Computed values

Calculations on AgAuAl<sub>2</sub>O<sub>4</sub> (#12) with AM05 (remark: doubtful: it includes the strain energy of another functional's geometry) yield a formation energy referenced to the P63/mmc phases of AgAlO<sub>2</sub> and AuAlO<sub>2</sub> of -12.53 meV atom⁻¹.